Computed values

| Formula | Space group | Theory | m<sub>h</sub>* (harmonic average over directions) [m0] |
|---|---|---|---|
| ScAgP<sub>2</sub>S<sub>6</sub> | P-31c, No. 163 | r2SCAN | 2.197 |